First-principles data

[BEEF-vdW on rev-vdW-DF2 geometries] bare Mo(110), ordered monolayer of the carboxylic acid C19H38O2 (R-COOH → RCOO* + ½ H2, R = octadecyl) (remark: not checked against measurements; a small difference, which magnifies errors; at one density or more, a carboxylate has bent over, and binds through its carbon too): grafting energy per additional molecule between grafting densities of 3.58 and 4.09 nm⁻² (negative = favourable) = -1.4 eV, grafting energy per additional molecule between grafting densities of 4.09 and 4.77 nm⁻² (negative = favourable) = -2.4 eV
[scalar-relativistic r²SCAN] an isolated pair of neutral Al and Hg atoms, lowest electronic state found, positive if the Hg end is positive: μ at 0.25 Å separation = -3.96 D, μ at 0.3 Å separation = -4.71 D, μ at 0.35 Å separation = -2.91 D, μ at 0.4 Å separation = -1.57 D, μ at 0.45 Å separation = -0.62 D, μ at 0.5 Å separation = -0.05 D
[transition-state theory on r²SCAN+rVV10] a-SiO2 (4.1 OH/nm²), reaction [C2H3O2]* + MoOCl4 → Cl* + [C2H3O2]MoOCl3 at a full inhibitor layer of acetic acid (bound by AcOH + OH* → C2H3O2* + H2O; 3.4 per nm²), 1.45 nm² cell, gas at 10 Pa (remark: not checked against measurements; an unconfirmed saddle; one patch of a glass that a learned potential made; the slab has a lower form; with estimated vibrations): Arrhenius Ea of the reaction from the adsorbed state at 400 °C = 1.81 eV, log10(ν / s⁻¹) of the reaction out of the adsorbed state at 400 °C = 13.2, decadic logarithm of the rate coefficient in s⁻¹ for reaction out of the adsorbed state at 400 °C = -0.3, log10 of the rate constant of the reverse reaction in s⁻¹ at 400 °C = 4.2, log10 of the probability of reaction per gas-surface collision at 400 °C = -10.5
[ωB97X-D3(BJ)] gaseous InH3(AsH3)⁻, doublet, anion of: (arsine)trihydridoindium: E_ZPE = 1.011 eV, smallest harmonic wavenumber = 90 cm^-1, highest ν_harm = 2251 cm^-1
[r²SCAN+rVV10] short-circuited Ir(111)/ZrO2(111)/Ir(111) capacitor with the film in the ferroelectric Pca2_1 phase, 6 cation planes thick, fcc Ir strained to fit the film, abrupt single-domain model, polarization counted from cubic fluorite, planes counted from the interface that the polarization points away from (remark: not checked against measurements): layer-resolved out-of-plane cation–anion polar shift (cation layer 1) = 0.15 angstrom, layer-resolved out-of-plane cation–anion polar shift (cation layer 2) = 0.19 angstrom, layer-resolved out-of-plane cation–anion polar shift (cation layer 3) = 0.18 angstrom, layer-resolved out-of-plane cation–anion polar shift (cation layer 4) = 0.18 angstrom, layer-resolved out-of-plane cation–anion polar shift (cation layer 5) = 0.18 angstrom, layer-resolved out-of-plane cation–anion polar shift (cation layer 6) = 0.24 angstrom
[rev-vdW-DF2] pristine Ag(111), ordered monolayer of the thiol C18H38S (R-SH → RS* + ½ H2, R = octadecyl), 4.63 molecules per nm², 1 per cell (remark: not checked against measurements; without the metal adatoms that real thiolates bind): per-molecule reaction energy ΔEr (from the uncoated surface and gaseous reactant, ΔEr < 0 favorable) = -2.16 eV, grafting energy per unit area from the vapour onto the ungrafted surface (negative = favourable) = -10.0 eV/nm²
[DFT (r2SCAN)] cadmium (Cd) (#194), 1/3[-12-10](10-10) slip (remark: not checked against measurements): unstable stacking fault energy γ_usf with relaxation only normal to the slip plane = 379 mJ/m², normalized displacement at the GSFE curve maximum, with atoms relaxed only normal to the fault plane = 0.5, ideal shear strength (atoms relaxed only normal to the slip plane) = 4.20 GPa
[r²SCAN+rVV10] initially bare NiSi(010), in the setting Pnma, whose b is the shortest axis, after adsorbing 10.6 Br per nm², 1.13 nm² cell (remark: a rebuilt layer, which a real surface needn't reach; the starting surface has a lower form): electronic work function = 5.05 eV, modification-induced work function change, ΔΦ = 0.27 eV
[DFT (r2SCAN)] gallium nitride (GaN) (#186), wurtzite structure, under a constant hydrostatic tension of 2 GPa, in tension along [2-1-10], other stresses relaxed, stress and strain counted from the hydrostatic state (remark: on a k-mesh that may miss the band edges): calculated E_gap (tensile strain = 12.5%) = 1.48 eV, calculated E_gap (tensile strain = 15%) = 1.35 eV, calculated E_gap (tensile strain = 17.5%) = 1.22 eV, calculated E_gap (tensile strain = 20%) = 1.12 eV, calculated E_gap (tensile strain = 22.5%) = 1.01 eV, calculated E_gap (tensile strain = 25%) = 0.93 eV
[PBE0-D3(BJ)//ωB97X-D3(BJ)] the gas-phase dissociation CF3C≡CH → CF3 + C2H, parent molecule: 3,3,3-trifluoropropyne (remark: not checked against measurements): D_0 = 5.30 eV
[HSE06 on r²SCAN+rVV10 geometries] anatase TiO2 with 2 Ga for Ti and 1 O vacancy in 24 formula units, lowest arrangement found, stress-free (remark: the same calculation in r2SCAN+rVV10 missed its lab check; these methods wrongly put other TiO2 phases below rutile): energy relative to rutile = -86.7 meV per formula unit
[binary-encounter-Bethe (BEB) theory on Hartree-Fock orbitals with an ωB97M-V threshold] gaseous GaHEt2, name: diethylhydridogallium (remark: not checked against measurements): peak electron-impact total ionization cross section (TICS) = 14.8 Å², incident electron energy at maximum ionization cross section = 73 eV
[DFT-LDA] AlN (wurtzite), Sc content 16.7% of cation sites, (0001) film at -1% biaxial strain, one quasi-random Al40Sc8N48 cell, uniform polarization reversal through the layered hexagonal structure (remark: the same calculation in r2SCAN+rVV10 missed its lab check; real films switch at far lower fields): intrinsic coercive field from the maximum slope of the switching path, forward = 33.1 MV/cm, intrinsic coercive field from max. dE/dP along the path, backward switching = 33.2 MV/cm
[harmonic transition-state theory on rev-vdW-DF2] CHCHCHCHCH(ads) → CHCHCHCCH(ads) + H(ads) on the Cu(111) surface (remark: this method missed its lab check on barriers; the barrier may be too low, as DFT didn't follow the whole path): log10 of the forward rate coefficient in s⁻¹ at 200 °C = 0.9, log10 of the forward rate coefficient in s⁻¹ at 300 °C = 3.2, log10 of the forward rate coefficient in s⁻¹ at 400 °C = 4.8, log10 of the reverse reaction rate per site in s⁻¹ at unit coverages and 300 °C = 5.4
[r²SCAN+rVV10] amorphous hydrogenated silicon carbonitride (a-SiCN:H) containing 21 at.% hydrogen (Si46N32C26H28 model), one CO molecule, at one cell's bottleneck, centred 1.66 Å from the nearest atom of the undisturbed glass, closest contact C to H 1.96 Å, at the transition state (remark: the glass is a bond-switching model; for the intact gas, which may also react with the glass; the gas reacts beyond the saddle): net Bader charge on the molecule = -0.12 e, molecular bond length = 1.142 angstrom, maximum displacement magnitude among the glass matrix atoms = 1.47 angstrom, strain energy of the glass network = 0.38 eV
[RPBE//rev-vdW-DF2] reaction CoCp(CO)2* + H* → Co(CO)2* + CpH* on Co/Si-terminated CoSi(100) (remark: this method puts whole depositions too far uphill): reaction energy with each species adsorbed separately = -0.46 eV
[PBEsol on HSE06 geometries] α-aluminum oxide, O monovacancy, charge +1, spin 1/2, about C2 symmetry: net unpaired spin on all aluminum atoms combined = 0.66 electrons, net unpaired spin on all oxygen atoms combined = 0.34 electrons
[hybrid DFT (HSE06)] an interstitial O2 molecule in amorphous In-Ga-Zn oxide (In:Ga:Zn = 3:1:1), at a site beside a void where it rests at charge 0 as a triplet O2 molecule, with O bonded to no metal, and O bonded to no metal, Fermi level at the conduction band minimum, against O2 gas (remark: a learned potential made the glass; not checked against measurements, and a related check on crystals missed; without dispersion; one site in one model): E_form, charge state 0 = 1.23 eV
[LAK on r²SCAN geometries] amorphous phase of InGaZnO4 (270 K/ps quench), O atom (bonded to 1 Ga and 3 Zn; 3.23 Å from the defect) at interstitial H (charge -1; as a hydroxyl; nearest metals Ga at 2.5 Å, Ga at 2.6 Å, Zn at 2.6 Å, Ga at 2.8 Å and Zn at 2.9 Å) (remark: such values missed their lab check; a learned potential made the glass; it may ionize in a larger cell; metals trap two of the electrons, and in HSE06 such forms are almost never as stable as charge +1): ¹⁷O QCC (C_Q) = 3.05 MHz
[r²SCAN+rVV10] Si(100)-(2×1) surface made up of H–Si–Si–NH2 dimers with all NH2 groups on one side of the row, loss peak (mostly the symmetric N-H stretch of NH2 bonded to Si) in the infrared difference spectrum (after less before, reacting groups only, field normal to the surface, 20 cm-1 line width) of the step N-H* + MoO2Cl2 → N-MoO2Cl* + HCl, 1.2 nm² cell (remark: the product may have lower forms): harmonic wavenumber = 3477 cm^-1
[hybrid DFT (HSE06)] cubic boron nitride, interstitial Ru diffusion, path: the lowest for long-range travel, charge +1 (remark: a rival form or path lies close; not checked against measurements): lowest principal value of the elastic dipole difference, saddle point minus orientation-averaged ground state (positive = expansive) = -26.9 eV, intermediate principal value of the saddle-point elastic dipole tensor relative to the orientation-averaged ground state (positive = expansive) = 3.3 eV, largest eigenvalue of ΔPij = Pij(saddle) − ⟨Pij(ground state)⟩ averaged over orientations (positive for lattice expansion) = 16.1 eV
[hybrid DFT (HSE06)] SiO2 on the polar faces of 4H-SiC, Si atom (bonded to 1 O at 1.60 Å, 2 C at 1.83 to 1.85 Å and 1 Si at 2.29 Å; bonded to the added Si; 0.6 Å into the 4H-SiC from the interface at the Si face (0001) of 4H-SiC) at Si on C's site (charge +1; spin moment 1 μB; 1.2 Å into the 4H-SiC from the interface at the Si face (0001) of 4H-SiC) in a stack (remark: one small model of the interface): q_Si (IAO, ground state) = 1.18 e
[r²SCAN+rVV10] substrate-free alpha-Ga2O3 film (R-3c corundum) with (01-12) orientation and 4 layers of cations, indexed on a 5.0 × 5.0 × 13.4 Å cell, bare (remark: not checked against measurements): cation layer 1–2 spacing (surface layer = 1, avg. of both sides) = 1.347 angstrom, cation layer 2–3 spacing (surface layer = 1, avg. of both sides) = 2.233 angstrom
[PBEsol on r²SCAN geometries] random fcc Cu0.833Zn0.167 alloy sheared on (111) by half of 1/6[11-2], without segregation (remark: not checked against measurements): generalised stacking fault energy = 156 mJ/m²
[CCSD(T)//ωB97X-D3(BJ)] the gas-phase dissociative ionization e⁻ + SbHCl → SbH⁺ + Cl + 2 e⁻ (remark: not checked against measurements): reaction threshold energy from thermochemistry at 0 K = 11.68 eV
[DFT-LDA] Ga-doped rutile TiO2 with 2 Ga replacing Ti and 1 O vacancy per 8 formula units, lowest arrangement found, (110) film at -2% biaxial strain, space group Cm, the ideal rutile cell's axes a ≤ b, single domain at 0 K and fixed strain (remark: the same calculation in r2SCAN+rVV10 missed its lab check; for one orientation of the dopants; the cell is polar, so this may be a frozen ferroelectric's response; r2SCAN+rVV10 missed a lab check of how strain shifts anatase's soft mode; undoped rutile TiO2 comes out much too soft): polarisation response to a 1 MV/cm field normal to the film, in the more polarisable sense = 10.10 μC/cm², ESD (1 MV/cm, field normal to film, softer sense) = 4.83 J/cm³
[r²SCAN-D4//ωB97X-D3(BJ)] the gas-phase dissociative electron attachment e⁻ + WOS2 → WOS + S⁻ (remark: not checked against measurements; a ground state's spin is unsure): reaction threshold energy from thermochemistry at 0 K = 2.67 eV
[r²SCAN+rVV10] P42/nmc-phase HfO2 with 6.25% Si cation substitution and uncompensated vacancies on 3.12% of the O sites, stress-free, one quasi-random Hf30Si2O62 cell (remark: not checked against measurements; the tetragonal cell is distorted, and is tetragonal only on average; the cell is held, and may deform if free): orientationally averaged ε∞ = 5.02
[PBE0-D3(BJ)] gas-phase reaction CHCCHCHCCH → CHCCCCCH + H2 (remark: not checked against measurements): molar reaction enthalpy at 298 K = 171.6 kJ mol⁻¹, molar reaction entropy at 298 K, 1 bar = 107 J/(mol K)
[r²SCAN with HSE06 band edges] HZO (HfZrO4) (#2), interstitial As, an ordered alloy, in the growth that favours it most, with chemical potentials relative to the elements of 0 eV for As (remark: a lower state may be missing; an unsure finite-size correction; not checked against measurements): energy of formation for net charge +5 with the electron chemical potential at the VBM = -6.16 eV, energy of formation for net charge +4 with the electron chemical potential at the VBM = -4.12 eV
[BEEF-vdW on rescaled rev-vdW-DF2 geometries] Hf in place of one Ir atom 0.6 Å below the Si-terminated IrSi(011) surface, axes b < a < c, Hf relaxes off the site (remark: the same calculation in rev-vdW-DF2 missed its lab check on pure metals): E_f(Hf_Ir) with respect to solid Hf and Ir = 0.41 eV
[a mean-field microkinetic model on rev-vdW-DF2 (worse than guessing on published processes)] thermal ALD of Ni2Si on Ni-terminated δ-Ni2Si(100) (axes b < a < c) from Ni(iPr-amd)2, then SiCl4, then H2, doses: 10 Pa for 2 s then 100 Pa for 10 s then 100 Pa for 10 s, with 5 s purges, iPr-amd: N,N'-diisopropylacetamidinate (remark: this model missed its lab check; growth from the precursor alone may be false; the model has no sink for the precursor's carbon, so any that stays limits growth; self-limited growth, off the film's composition): net Ni GPC at 100 °C = 18 atoms/nm², net Si GPC at 100 °C = 0.031 atoms/nm²